Calculated properties

RPBE on r²SCAN geometries predicts that Ag migration by the vacancy mechanism in TiSi [Pnma] (on Ti's site, paired with a vacancy of Ti, axes b < c < a) (remark: not checked against measurements; activation energies built on it missed their lab check) has an Em along [010] of 3.03 eV, an upper bound on the barrier to 3D long-range migration, Em of 3.45 eV and a highest saddle-point energy for solute jumps, relative to the most stable solute–vacancy pair of 1.79 eV.
r2SCAN gives migration of the Pd interstitial in tungsten mononitride [Pm-3m, No. 221] (remark: not checked against measurements) a migration energy for three-dimensional diffusion of 3.84 eV, a formation energy of the highest transition state for Pd migration, referenced to bulk Pd of 7.81 eV, an energy of the true interstitial relative to the lowest-energy configuration, in which it occupies a host site of 0.24 eV and an activation energy for migration as a true interstitial, with no stop on a host atom's site of 3.59 eV.
r2SCAN predicts that migration of the Co interstitial in cubic boron arsenide [F-43m, No. 216] (path: the lowest for long-range travel, charge +1) (remark: not checked against measurements) has a diffusion energy barrier of 1.92 eV, an activation volume for migration (positive when the barrier increases with pressure) of 3.9 Å³, a strain derivative of the migration barrier for biaxial strain in the (001) plane (tensile positive), minimum over orientations of -63 meV/%, a highest slope of migration energy vs. tensile biaxial strain in the (001) plane among hop orientations of -47 meV/%, a min. dE_m/dε over orientations (uniaxial stress ∥ [110], tensile ε > 0) of -71 meV/% and a max. dE_m/dε over orientations (uniaxial stress ∥ [110], tensile ε > 0) of 24 meV/%.
PBEsol on r²SCAN geometries predicts that vacancy-mediated migration of Sc in tantalum metal [Im-3m, No. 229] (on Ta's site, paired with a vacancy of Ta) (remark: not checked against measurements) has a migration energy for three-dimensional diffusion of 0.86 eV, a highest saddle-point energy for solute jumps, relative to the most stable solute–vacancy pair of 0.36 eV and a solute–vacancy binding enthalpy at 0 K (positive when the pair is bound) of 0.59 eV.
r2SCAN predicts that vacancy-mediated migration of W in platinum dialuminide [Fm-3m, No. 225] (on Al's site, paired with a vacancy of Al) (remark: not checked against measurements; activation energies built on it missed their lab check) has a migration energy for three-dimensional diffusion of 1.69 eV and a highest saddle-point energy for solute jumps, relative to the most stable solute–vacancy pair of 1.69 eV.
optB86b-vdW on r²SCAN geometries predicts that vacancy-mediated migration of K in molybdenum monocarbide [P-6m2, No. 187] (on Mo's site, paired with a vacancy of Mo) (remark: not checked against measurements; activation energies built on it missed their lab check) has a migration energy for three-dimensional diffusion of 4.55 eV and a highest saddle-point energy for solute jumps, relative to the most stable solute–vacancy pair of 4.55 eV.
HSE06 gives Ti migration by the vacancy mechanism in cubic Sc2O3 [Ia-3] (path: the lowest for long-range travel, on Sc's site, paired with a vacancy of Sc, charge -2) (remark: not checked against measurements) a diffusion energy barrier of 2.94 eV.
PBEsol gives V_{Ta}-mediated Ni_{Ta} diffusion in rocksalt tantalum monocarbide [Fm-3m, No. 225] (path: the lowest for long-range travel) (remark: not checked against measurements) a diffusion energy barrier of 3.94 eV.
r2SCAN predicts that vacancy-mediated migration of Hf in RuTi [Pm-3m, No. 221] (starting from Hf on Ru's site and a vacancy of Ru, whose lowest pair has Hf moved to Ti's site) (remark: not checked against measurements; a structure wasn't relaxed in its final electronic state; an upper bound; activation energies built on it missed their lab check) has a migration energy for three-dimensional diffusion of 4.59 eV and a highest saddle-point energy for solute jumps, relative to the most stable solute–vacancy pair of 1.84 eV.
r2SCAN predicts that vacancy-mediated migration of Re in palladium silicide [P-62m, No. 189] (on Pd's site, paired with a vacancy of Pd) (remark: not checked against measurements; activation energies built on it missed their lab check) has an Em along [001] of 1.41 eV, an upper bound on the barrier to 3D long-range migration, Em of 1.67 eV and a highest saddle-point energy for solute jumps, relative to the most stable solute–vacancy pair of 1.41 eV.
optB86b-vdW on r²SCAN geometries predicts that vacancy-mediated migration of Hf in divanadium nitride [P-31m, No. 162] (on V's site, paired with a vacancy of V) (remark: not checked against measurements; activation energies built on it missed their lab check) has a migration energy for three-dimensional diffusion of 2.58 eV and a highest saddle-point energy for solute jumps, relative to the most stable solute–vacancy pair of 1.95 eV.
r2SCAN predicts that diffusion of the interstitial H along the coincidence interface of Al3Sc(111) with Ti(0001) (matched at 1:4 surface cells, rotated by 0°, Ti strained by -1.6% and -1.6%) (remark: this method missed its lab check; an idealized interface) has an Em along [10-1] of 0.90 eV, an Em along [-12-1] of 0.90 eV, a lowest-direction migration energy relative to bulk of 0.74 eV and a migration barrier in the easiest direction minus the bulk's, plus the segregation energy of -0.74 eV.
r2SCAN gives migration of the Re interstitial in titanium disilicide [Fddd, No. 70] (axes a < b < c) (remark: not checked against measurements) an Em along [1-10] of 1.00 eV, a migration energy for three-dimensional diffusion of 1.08 eV, a formation energy of the highest transition state for Re migration, referenced to bulk Re of 3.75 eV, an energy of the true interstitial relative to the lowest-energy configuration, in which it occupies a host site of 0.23 eV and an activation energy for migration as a true interstitial, with no stop on a host atom's site of 0.77 eV.
PBEsol on r²SCAN geometries gives migration of the Au interstitial in tungsten carbide [P-6m2, No. 187] (remark: not checked against measurements) a migration energy in the (001) plane of 2.55 eV, an upper bound on the barrier to 3D long-range migration, Em of 4.58 eV, a formation energy of the highest transition state for Au migration, referenced to bulk Au of 15.72 eV, an energy of the true interstitial relative to the lowest-energy configuration, in which it occupies a host site of 1.30 eV and an activation energy for migration as a true interstitial, with no stop on a host atom's site of 4.84 eV.
r2SCAN gives migration of the C interstitial in rhombohedral lanthanum aluminum oxide [R-3c, No. 167] (path: the lowest for long-range travel, charge -2) (remark: not checked against measurements) a diffusion energy barrier of 2.11 eV.
PBEsol on r²SCAN geometries gives Ga migration by the vacancy mechanism in Ni2Al3 [P-3m1] (on Ni's site, paired with a vacancy of Ni) (remark: not checked against measurements; the whole cell distorts, so it may depend on the cell's size; an upper bound; activation energies built on it missed their lab check) a migration energy in the (001) plane of 2.75 eV, an upper bound on the barrier to 3D long-range migration, Em of 2.96 eV and a highest saddle-point energy for solute jumps, relative to the most stable solute–vacancy pair of 1.42 eV.
optB86b-vdW on r²SCAN geometries gives vacancy-mediated migration of Os in iridium dioxide [P4_2/mnm, No. 136] (on Ir's site, paired with a vacancy of Ir) (remark: not checked against measurements; activation energies built on it missed their lab check) a migration energy for three-dimensional diffusion of 4.93 eV and a highest saddle-point energy for solute jumps, relative to the most stable solute–vacancy pair of 4.93 eV.
DD-PBE0 gives diffusion of the O vacancy along the Σ5 (310)[001] symmetric tilt grain boundary in rock-salt MgO (charge 0) (remark: the same calculation in r2SCAN missed its lab check; not relaxed in its magnetic state) an Em along [001] of 3.17 eV, an Em along [1-30] of 3.61 eV, a lowest-direction migration energy relative to bulk of -1.78 eV and a migration barrier in the easiest direction minus the bulk's, plus the segregation energy of -2.40 eV.
RPBE on r²SCAN geometries predicts that In migration by the vacancy mechanism in Ti2AlC [P63/mmc] (on Al's site, paired with a vacancy of Al) (remark: not checked against measurements; activation energies built on it missed their lab check) has a migration energy in the (001) plane of 0.81 eV and a highest saddle-point energy for solute jumps, relative to the most stable solute–vacancy pair of 0.68 eV.
PBEsol on r²SCAN geometries gives vacancy-mediated migration of Ca in cobalt disilicide [Fm-3m, No. 225] (on Si's site, paired with a vacancy of Si) (remark: not checked against measurements; an upper bound; activation energies built on it missed their lab check) a migration energy for three-dimensional diffusion of 3.40 eV.
r2SCAN gives Sc migration by the vacancy mechanism in Ru [P63/mmc] (on Ru's site, paired with a vacancy of Ru) (remark: not checked against measurements) a migration energy for three-dimensional diffusion of 2.25 eV, a highest saddle-point energy for solute jumps, relative to the most stable solute–vacancy pair of 0.37 eV and a solute–vacancy binding enthalpy at 0 K (positive when the pair is bound) of 0.37 eV.
RPBE gives diffusion of the interstitial H along the (112)[1-10] symmetric tilt grain boundary in C11b MoSi2 (remark: not checked against measurements) an Em along [1-10] of 0.69 eV, an Em along [11-1] of 1.13 eV, a lowest-direction migration energy relative to bulk of 0.32 eV and a migration barrier in the easiest direction minus the bulk's, plus the segregation energy of -0.53 eV.
optB86b-vdW on r²SCAN geometries gives vacancy-mediated migration of Ir in rhodium aluminide [Pm-3m, No. 221] (on Rh's site, paired with a vacancy of Rh) (remark: not checked against measurements; activation energies built on it missed their lab check) a migration energy for three-dimensional diffusion of 4.03 eV and a highest saddle-point energy for solute jumps, relative to the most stable solute–vacancy pair of 4.03 eV.
PBEsol on r²SCAN geometries predicts that vacancy-mediated migration of Ca in aluminum [Fm-3m, No. 225] (on Al's site, paired with a vacancy of Al) (remark: not checked against measurements) has a migration energy for three-dimensional diffusion of 0.58 eV, a highest saddle-point energy for solute jumps, relative to the most stable solute–vacancy pair of 0.19 eV and a solute–vacancy binding enthalpy at 0 K (positive when the pair is bound) of 0.20 eV.
RPBE+D4 gives diffusion of the pair of substitutional S and a vacancy on Si sites along the coincidence interface of tetragonal MoSi2(110) with two sheets of graphene (matched at 4:13 surface cells, rotated by 13.9°, graphene strained by 2.1% and 1.8%) (remark: the same calculation in r2SCAN missed its lab check; an idealized interface) an Em along [-111] of 0.82 eV, a migration activation energy in-plane, at right angles to [-111] of 0.82 eV and a lowest-direction migration energy relative to bulk of -0.41 eV.
optB86b-vdW on r²SCAN geometries gives V_{Ti}-mediated Sn_{Ti} diffusion in Ti2CN [I4_1/amd, No. 141] (an ordered alloy) (remark: not checked against measurements; activation energies built on it missed their lab check) a migration energy for three-dimensional diffusion of 4.34 eV and a highest saddle-point energy for solute jumps, relative to the most stable solute–vacancy pair of 2.27 eV.
r2SCAN gives Zn migration by the vacancy mechanism in zinc-blende GaP [F-43m] (path: the lowest for long-range travel, on Ga's site, paired with a vacancy of Ga, charge -4) (remark: the pair may not be bound; not checked against measurements) a diffusion energy barrier of 2.03 eV.
RPBE on r²SCAN geometries gives Cu migration by the vacancy mechanism in IrAl [Pm-3m] (on Ir's site, paired with a vacancy of Ir) (remark: not checked against measurements; an upper bound; activation energies built on it missed their lab check) a migration energy for three-dimensional diffusion of 4.12 eV and a highest saddle-point energy for solute jumps, relative to the most stable solute–vacancy pair of 1.60 eV.
r2SCAN predicts that migration of the Au interstitial in rhodium silicide [Pnma, No. 62] (axes b < a < c) (remark: not checked against measurements) has an Em along [010] of 0.87 eV, a migration energy for three-dimensional diffusion of 1.66 eV and a formation energy of the highest transition state for Au migration, referenced to bulk Au of 4.76 eV.
r2SCAN predicts that Σ3 (111)[1-10] symmetric tilt grain-boundary diffusion of the substitutional Ag–vacancy pair, vacancy on Ni sites, in CsCl-type NiAl (remark: not checked against measurements; a lower path may exist) has an Em along [1-10] of 2.86 eV, an Em along [11-2] of 2.86 eV, a lowest-direction migration energy relative to bulk of 0.13 eV and a migration barrier in the easiest direction minus the bulk's, plus the segregation energy of -0.76 eV.